Simulation summary

single-layer WSSe (S side down) on a Nb (110) electrode by r²SCAN+rVV10 -> W_ad (unrelaxed) 1.685 J m⁻², interfacial spacing 2.253 Å, contact work function 4.728 eV, vacuum level change (sheet-covered minus bare surface) -0.830 eV
InAs/GaAs0.1875Sb0.8125 on InAs(001) by HSE06+SOC -> ΔE_c (GaAs0.1875Sb0.8125 relative to InAs) 0.649 eV, ΔE_v (InAs relative to GaAs0.1875Sb0.8125) -0.527 eV, computed band gap of InAs 0.300 eV, computed band gap of GaAs0.1875Sb0.8125 0.422 eV
Hf4CuSi4 on Si(001) by r²SCAN with HSE06 band edges (remark: this method failed its lab check) -> φ_Bn 0.43 eV, φ_Bp 0.69 eV
orthorhombic ZrSi2 (010) grown on cubic IrAs3 (100) by r²SCAN+rVV10 -> minimum distance across the interface d_min 2.32 Å, interface dipole (ID) -1.63 eV
CdTe (001) with a WN overlayer by r²SCAN -> energy per unit interface area 0.54 J m⁻²
F_i at the NiGe(001)/Ge(001) interface, impurity sheet density 1.03×10¹⁴ cm⁻² by HSE06 (remark: another sort of site lies lower; the contact is strongly strained; an idealized interface; the same calculation in r2SCAN failed its lab check) -> energy difference, interstitial in the Ge interior minus principal interface site 1.81 eV, ΔE (main interface site → interfacial interstitial site) 0.00 eV, relative energy of an interstitial in the bulk of NiGe (main interface site as zero) 3.03 eV
ScIn3 on Ge(001) by r²SCAN -> energy per unit interface area 0.59 J m⁻²
orthorhombic Sb2S3 (100) grown on orthorhombic TlF (100) by r²SCAN+rVV10 -> interfacial work of separation 0.24 J m⁻², minimum distance across the interface d_min 3.40 Å, interface dipole (ID) 0.05 eV
amorphous SiO2/largely crystalline HfO2 with an oxide layer of 75% Zr and 25% Lu by r²SCAN with HSE06's opening (remark: a learned potential made the glass) -> computed slab E_g 5.040 eV
Sb (0001) coating on La-terminated La2SiO5 (010) by r²SCAN+rVV10 (remark: this method failed a lab check: a work of adhesion's change between two substrates) -> interfacial work of separation 0.39 J m⁻², effective work of adhesion min(W_sep, 2γ_metal) 0.39 J m⁻², contact angle (CA) 73 deg
monolayer GaSe on Nb2CS2 by r²SCAN+rVV10 -> W_ad (unrelaxed) 0.267 J m⁻², interfacial spacing 3.377 Å, contact work function 5.793 eV, vacuum level change (sheet-covered minus bare surface) -0.291 eV
Hf3Pd on amorphous ZrO2 by r²SCAN with HSE06 band edges (remark: a learned potential made the glass; doubtful) -> φ_Bp 4.187 eV
orthorhombic YSi (010) grown on hexagonal LaSeF (10-12) by r²SCAN+rVV10 -> minimum distance across the interface d_min 2.22 Å, interface dipole (ID) -0.54 eV
Nb3Au on c-BN(001) by r²SCAN with HSE06 band edges (remark: this method failed its lab check) -> φ_Bn 3.51 eV, φ_Bp 2.27 eV
Ru on GaP(001) by r²SCAN -> energy per unit interface area 1.17 J m⁻²
Cr (110) coating on HfSiO4 (101) by r²SCAN+rVV10 (remark: this method failed a lab check: a work of adhesion's change between two substrates) -> interfacial work of separation 1.52 J m⁻², effective work of adhesion min(W_sep, 2γ_metal) 1.52 J m⁻², contact angle (CA) 121 deg
orthorhombic Si2N2O (100) grown on tetragonal TiAl (101) by r²SCAN+rVV10 (remark: this method missed its lab check) -> out-of-plane static ε_r of the film 5.45
K (110) coating on ScN (001) by r²SCAN+rVV10 (remark: this method failed its lab check) -> interfacial work of separation 0.33 J m⁻², effective work of adhesion min(W_sep, 2γ_metal) 0.26 J m⁻², contact angle (CA) 0 deg
hexagonal CdSe (10-10) on top of rhombohedral SrNiF6 (10-10) by r²SCAN+rVV10 with HSE06 band edges -> ΔE_v (CdSe relative to SrNiF6) 3.19 eV, ΔE_c (CdSe relative to SrNiF6) 0.81 eV
bilayer with HfSe2 on top of PtS2 by r²SCAN+rVV10 with HSE06 band edges -> ΔE_c (HfSe2 relative to PtS2) -0.487 eV
SiGe (100) with a Mo2N overlayer by r²SCAN -> energy per unit interface area 1.10 J m⁻²
largely disordered Y3Tl on amorphous HfSiO4 by r²SCAN (remark: a learned potential made the glass) -> metal work function after separation from the dielectric 2.913 eV, W_sep (unrelaxed) 3.471 J m⁻²
CdTe (110) with a Rh2Si overlayer by r²SCAN -> energy per unit interface area 1.10 J m⁻²
interfacial nitrogen impurity on silicon lattice sites, Er3Si5(11-21) on Si(001), impurity sheet density 1.69×10¹⁴ cm⁻² by r²SCAN (remark: another sort of site lies lower; a lone dopant may differ; an idealized interface; this method failed its lab check) -> electron Schottky barrier height shift, doped minus undoped -0.03 eV
GaN covered by amorphous Be0.9Si0.1O1.1 by dielectric-dependent PBE0 (remark: a learned potential made the glass) -> computed gate dielectric bandgap 8.483 eV
P42/mnm IrO2(100) on R-3m RbPrSe2(10-14) by r²SCAN+rVV10 -> minimum distance across the interface d_min 2.21 Å, interface dipole (ID) 2.40 eV
cubic HfB12 (111) grown on trigonal CaMg2N2 (0001) by r²SCAN+rVV10 (remark: this method failed a lab check: work of separation) -> interfacial work of separation 2.28 J m⁻²
LaScO3/Sr0.5Pb0.5Sn0.75Ge0.25O3 interface, coherently strained to (001)-oriented PbHf0.25Sn0.75O3 by a dielectric-dependent hybrid+SOC (remark: this method failed a lab check: barrier for electrons) -> ΔE_c (Sr0.5Pb0.5Sn0.75Ge0.25O3 relative to LaScO3) -2.910 eV
monoclinic CuAl (11-2) grown on cubic HfPdSn (110) by r²SCAN+rVV10 (remark: this method failed a lab check: work of separation) -> interfacial work of separation 2.84 J m⁻²
tetragonal AgIn5Se8 (001) on top of tetragonal InGaP2 (100) [zincblende (110)] by r²SCAN+rVV10 with HSE06 band edges -> ΔE_v (AgIn5Se8 relative to InGaP2) -0.38 eV, ΔE_c (AgIn5Se8 relative to InGaP2) -0.97 eV
R-3m Sb(01-15) on I4mm BaSrTi2O6(110) [perovskite (100)] by r²SCAN+rVV10 (remark: this method failed a lab check: work of separation) -> interfacial work of separation 0.38 J m⁻²
tetragonal TaRu (101) grown on cubic ScAl3 (100) by r²SCAN+rVV10 -> interfacial work of separation 3.71 J m⁻², minimum distance across the interface d_min 2.48 Å, contact potential difference 0.23 eV